Calculated properties

the gas-phase reaction AsBr3 + H2O → AsBr2(OH) + HBr | ωB97M(2)//PBE0-D3(BJ) (remark: not checked against measurements) | reaction enthalpy at 298 K 27.2 kJ/mol
gas-phase reaction CH3CHCO → CH2CHCO + H | ωB97M-V//PBE0-D3(BJ) (remark: not checked against measurements) | reaction enthalpy at 298 K 374.0 kJ/mol
gas-phase reaction Ga(NEtMe)3 → GaH(NEtMe)2 + MeN=CHMe | CCSD(T)//PBE0-D3(BJ) (remark: not checked against measurements) | reaction enthalpy at 298 K 89.4 kJ/mol
gas-phase reaction Cu(hfac)(vtms) → Cu(hfac) + vtms, hfac: hexafluoroacetylacetonate, vtms: vinyltrimethylsilane, SiC5H12 | RPBE//PBE0-D3(BJ) (remark: not checked against measurements) | reaction enthalpy at 298 K 151.6 kJ/mol
abstraction reaction SiH₂(CH₃)₂ + OH → SiH₂(CH₂)(CH₃) + H₂O in the gas phase | CCSD(T)//ωB97X-D3(BJ) | reaction enthalpy at 298 K -71.8 kJ/mol
gas-phase reaction Hf(OiPr)4 + H2S → Hf(OiPr)3(SH) + iPrOH | PBE0-D3(BJ) (remark: not checked against measurements) | reaction enthalpy at 298 K 28.8 kJ/mol | reaction entropy at 298 K and 1 bar 32 J/(mol K)
gas-phase ligand-exchange reaction Si(CH₃)₄ + AlH₃ → SiH(CH₃)₃ + AlH₂(CH₃) | ωB97M-V//ωB97X-D3(BJ) (remark: not checked against measurements) | reaction enthalpy at 298 K 2.5 kJ/mol | Gibbs energy of reaction at 100 °C and 1 bar -12.0 kJ/mol | Gibbs energy of reaction at 200 °C and 1 bar -15.4 kJ/mol | Gibbs energy of reaction at 300 °C and 1 bar -18.7 kJ/mol | Gibbs energy of reaction at 400 °C and 1 bar -22.0 kJ/mol
the gas-phase reaction Al(iBu)3 → AlH(iBu)2 + Me2C=CH2 | ωB97M-V//PBE0-D3(BJ) (remark: not checked against measurements) | reaction enthalpy at 298 K 107.8 kJ/mol | Gibbs energy of reaction at 298 K and 1 bar 53 kJ/mol | Gibbs energy of reaction at 500 K and 1 bar 13 kJ/mol | Gibbs energy of reaction at 700 K and 1 bar -27 kJ/mol
the gas-phase reaction CH3CH(CH3)NCCH2 → CH3CHCH2 + CH2CNH | optB88-vdW//PBE0-D3(BJ) (remark: not checked against measurements) | reaction enthalpy at 298 K 80.2 kJ/mol
gas-phase reaction Al(EtCp)Cl2 → AlHCl2 + cyclo[C(CHCH3)CHCHCHCH] | ωB97M-V//PBE0-D3(BJ) (remark: not checked against measurements) | reaction enthalpy at 298 K 196.7 kJ/mol
the gas-phase reaction AlCp → Al + Cp | rev-vdW-DF2//PBE0-D3(BJ) (remark: not checked against measurements) | reaction enthalpy at 298 K 380.6 kJ/mol
gas-phase reaction Al(CH3)3 + HOSiH2OSiH2OH → Al(OSiH2OSiH2OH)(CH3)2 + CH4, second reactant: a molecular model of a pair of neighbouring silanols; surface modeled: silica | ωB97M-V//ωB97X-D3(BJ) (remark: not checked against measurements; the new group bends back onto the metal, which a surface may not allow) | reaction enthalpy at 298 K -228.5 kJ/mol | Gibbs energy of reaction at 100 °C and 1 bar -205.2 kJ/mol | Gibbs energy of reaction at 200 °C and 1 bar -199.5 kJ/mol | Gibbs energy of reaction at 300 °C and 1 bar -193.9 kJ/mol | Gibbs energy of reaction at 400 °C and 1 bar -188.3 kJ/mol
gas-phase oxidative addition Ru(PhEt) + SiH2Cl2 → RuH(SiHCl2)(PhEt), PhEt: ethylbenzene | PBE0-D3(BJ)//ωB97X-D3(BJ) (ωB97X-V for some structures) (remark: the same calculation in ωB97M-V missed its lab check on transition metals' reaction enthalpies) | reaction enthalpy at 298 K -256.0 kJ/mol
gas-phase reaction MoO2F2 + SiH4 → MoO2HF + SiH3F | r²SCAN-D4//PBE0-D3(BJ) (remark: not checked against measurements) | reaction enthalpy at 298 K 22.1 kJ/mol
the gas-phase ligand exchange SiH(CH3)3 + AlCl3 → SiHCl(CH3)2 + Al(CH3)Cl2 | PW6B95-D3(BJ)//ωB97X-D3(BJ) (remark: not checked against measurements) | reaction enthalpy at 298 K 29.6 kJ/mol
the gas-phase reaction TiCp2Et2 → TiCp2HEt + C2H4 | PBE0-D3(BJ) (remark: not checked against measurements) | reaction enthalpy at 298 K 103.8 kJ/mol | reaction entropy at 298 K and 1 bar 173 J/(mol K)